DFT-PBE run on layered lithium cobalt oxide (space group R3̄m), (112̄0) facet, film 5.7 angstroms in thickness finished: E_surf = 2.0 J m-2
PET-OMat-S (machine-learned potential) run on bcc Fe (space group Im-3m), (111) surface, 4.0 Å film finished: E_surf = 2.7 J m-2; vs expt.: Fe (δ, Im-3m): mean surface energy = 2.22 J/m² (high temperature, near melting point)
PET-OMat-S (machine-learned potential) run on wurtzite cadmium selenide (space group P6₃mc), (101̄0) facet, film 15.2 angstroms in thickness finished: E_surf = 0.2 J m-2
MACE-MPA-0 (machine-learned potential) run on MgZnO₂ (space group Pmc2₁), (010) facet, film 5.7 angstroms in thickness finished: E_surf = 0.9 J m-2
DFT-PBE run on TiPdSi₂ (space group Pmn2₁), (100) facet, film 7.8 angstroms in thickness finished: E_surf = 1.1 J m-2
SevenNet-l3i5 (machine-learned potential) run on Sc3In2N5 (space group I4/mmm), (110) surface, 9.1 Å film finished: E_surf = 0.8 J m-2
DFT-PBE run on Si3C2Ge (space group I-4m2), (100) surface, 6.5 Å film (remark: doubtful: it includes the strain energy of another functional's geometry) finished: E_surf = 1.2 J m-2
DFT-PBE run on Hf₂Ag (space group I4/mmm), (001) facet, film 17.7 angstroms in thickness (remark: doubtful: it includes the strain energy of another functional's geometry) finished: E_surf = 2.8 J m-2
rigid-ion Morse (force field) run on manganosite (manganese(II) oxide), (001) facet, film 11.1 angstroms in thickness (remark: not the ground state) finished: E_surf = 1.0 J m-2
EAM (force field) run on body-centered cubic gold, (111) facet, film 17.8 angstroms in thickness finished: E_surf = 1.0 J m-2; vs expt.: Au (fcc, Fm-3m): mean surface energy = 1.4 J/m² (solid surface tension)
PET-OMat-S (machine-learned potential) run on L10 NiFe, (101) facet, film 6.1 angstroms in thickness finished: E_surf = 2.2 J m-2
vdW-DF-cx run on Al₂O₃ (alumina) (space group R3m), (112̄0) facet, film 9.1 angstroms in thickness (remark: doubtful: it includes the strain energy of another functional's geometry) finished: E_surf = 1.8 J m-2; vs expt.: Al2O3 (phase not stated): mean surface energy = 0.905 J/m² (face)